Calculated properties

Ac4O5S [P-3m1] was studied in r²SCAN+rVV10, where its hydrogenic donor ionization energy E_D equals 27.73 meV, its effective donor Bohr radius a_D equals 14.2 Å and its effective static dielectric constant seen by a point charge equals 18.1.